Calculated properties

[LDA] Al₃As₂Ga₂N₃ in No. 5 (remark: doubtful): hole effective mass (harmonic mean over directions) = 2.191 m_e
[PET-MAD-S 1.6 (machine-learned potential)] HfIrIn in P-62m, (10-10) surface, 22.1 Å film: specific surface energy = 1.99 J m-2
[rev-vdW-DF2] As₄W₅, (110) film, thickness ≈ 14 Å: near-Fermi-level density of states (DOS, window half-width ≈ 0.2 eV) = 0.572 states/eV per atom
[HSE06+D3(BJ)] F₂O₆P₂Te in No. 147, neutral O self-interstitial (Oᵢ), supercell of 33 atoms: computed largest energy gap near the Fermi level = 5.127 eV, computed gap between the highest occupied and lowest unoccupied levels = 5.127 eV